According to r2SCAN, orthorhombic EuF3 has a spin contribution to the Eu magnetic moment of 5.91 μB.